According to r2SCAN+rVV10, the reaction HfI4 → HfI3* + I* at a full inhibitor layer of acetic acid (bound by AcOH → C2H3O2* + ½ H2; 7.6 per nm²), less one molecule per cell, on clean ruthenium (0001) surface (supercell area of 1.57 nm²) (remark: not checked against measurements) has a final-state energy with products adsorbed, relative to reactants at infinite separation of -2.25 eV.
According to RPBE//rev-vdW-DF2, the reaction cyclo[C(O)CCHCHCHCHCHCH]* → cyclo[C(O)CCCHCHCHCHCH]* + H* on Cu(111) (remark: not checked against measurements) has a surface reaction energy ΔE, each adsorbate in its own cell of 0.60 eV.
At the rev-vdW-DF2 level, the splitting of adsorbed BHN(C(CH<sub>3</sub>)(NCH<sub>3</sub>))(CH<sub>3</sub>) into surface-bound BH and N,N'-dimethylacetamidinate fragments on the (111) face of rhodium (Me-amd: N,N'-dimethylacetamidinate) (remark: not checked against measurements) shows a surface reaction energy ΔE, each adsorbate in its own cell of 0.43 eV.
At the HSE06-D3(BJ)//r2SCAN+rVV10 level, the reaction O-[C3H9Si]* + Hf(MeCp)2Me2 → O-Hf(MeCp)2Me* + [C3H9Si]Me (Hf(MeCp)2Me2 = dimethylbis(methylcyclopentadienyl)hafnium) at a full inhibitor layer of (dimethylamino)trimethylsilane (bound by SiMe3(NMe2) + H* → SiC3H9* + C2H7N; 2.8 per nm²) on amorphous SiO2 with 4.1 OH per nm² (1.45 nm² cell) (remark: not checked against measurements; one patch of a glass that a learned potential made; the slab has a lower form) shows a final-state energy with products adsorbed, relative to reactants at infinite separation of -0.13 eV and a ΔE, separated reactants → separated products of -0.73 eV.
At the r2SCAN+rVV10//rev-vdW-DF2 level, the elementary step SiHCl<sub>3</sub>* → SiCl<sub>3</sub>* + H* on the Si termination of tetragonal MoSi<sub>2</sub>(112) at 16.9 nm⁻² F precoverage (A = 1.24 nm²) (remark: not checked against measurements; the surface itself rearranges; the layer rearranges into a higher form than its reference, and a lower one may exist; may include a further rebuilding of the surface) shows a surface reaction energy ΔE, each adsorbate in its own cell of 1.08 eV.
At the r2SCAN+rVV10 level, the reaction O-H* + Hf(OtBu)4 → O-Hf(OtBu)3* + tBuOH (Hf(OtBu)4 = tetrakis(tert-butoxo)hafnium) at a full inhibitor layer of bis(dimethylamino)dimethylsilane (bound by SiMe2(NMe2)2 + H* → SiC4H12N* + C2H7N; 1.7 per nm²) on amorphous HfO2 with 6.7 OH per nm² (1.19 nm² cell) (remark: not checked against measurements; a surface atom is drawn up, over an unknown barrier; one patch of a glass that a learned potential made) shows a final-state energy with products adsorbed, relative to reactants at infinite separation of 0.18 eV and a ΔE, separated reactants → separated products of 0.54 eV.
According to HSE06-D3(BJ)//r2SCAN+rVV10, the reaction SiHCl(g) + H* → SiH2Cl* (insertion in a surface bond) at a surface Si atom that is rebonded to a step on H-covered Si(001)-2×1 with rebonded SB steps (4.73 nm² cell) (remark: not checked against measurements; other bonds change too; the product isn't quite the equation's) has a reaction energy from separated reactants to product of -1.01 eV.
At the RPBE//rev-vdW-DF2 level, the reaction AlI3* → AlI2* + I* on Mo(111) (remark: this method puts whole depositions too far uphill) shows a surface reaction energy ΔE, each adsorbate in its own cell of -0.59 eV.
At the optB88-vdW//rev-vdW-DF2 level, the dissociation of adsorbed CH<sub>2</sub>CH into adsorbed CH<sub>2</sub>C and H on the Co/Si-terminated CoSi(100) surface (remark: not checked against measurements) shows a surface reaction energy ΔE, each adsorbate in its own cell of 0.82 eV.
At the rev-vdW-DF2//r2SCAN+rVV10 level, the reaction H* + H* → H2(g) (recombinative desorption) at neighbouring atoms of two dimers in one row (Si-H and Si-H) on Si(001)-2×1 surface with a single subsurface Ge atom beneath the reactive site, otherwise clean (surface supercell of 2.36 nm²) (remark: not checked against measurements; a bare dimer is flat rather than buckled in some state) shows an energy change of reaction, final state = separated products of 1.51 eV and a reaction energy with products still adsorbed of 1.96 eV.
At the optB88-vdW//rev-vdW-DF2 level, loss of one F atom from adsorbed SiF<sub>2</sub>N(CH<sub>3</sub>)<sub>2</sub> to the surface, forming SiFN(CH<sub>3</sub>)<sub>2</sub>* and F*, on Si-terminated TiSi<sub>2</sub> (C54) (111) (remark: not checked against measurements) shows a surface reaction energy ΔE, each adsorbate in its own cell of 0.84 eV.
According to RPBE//rev-vdW-DF2, the reaction IrCl(CO)* → IrCl* + CO* on Si-terminated IrSi(011) (axes b < a < c) (remark: this method puts whole depositions too far uphill) has a surface reaction energy ΔE, each adsorbate in its own cell of 0.64 eV.
According to RPBE//rev-vdW-DF2, the reaction Ir(MeCp)(chd)* → Ir(MeCp)* + chd* on Ir(211) (chd: 1,3-cyclohexadiene) (remark: this method puts whole depositions too far uphill) has a surface reaction energy ΔE, each adsorbate in its own cell of -1.96 eV.
According to rev-vdW-DF2, the reaction tmm* → CH2C(CH)CH2* + H* on N-terminated ε-TaN(10-11) (tmm: trimethylenemethane) (remark: not checked against measurements) has a surface reaction energy ΔE, each adsorbate in its own cell of -0.26 eV.